DFT results

PW91 predicts that tetragonal germanium oxide (space group I4_1/amd) (remark: doubtful: it includes the strain energy of another functional's geometry) has an energy difference ΔE vs. the rutile-type polymorph of 73.90 meV per atom.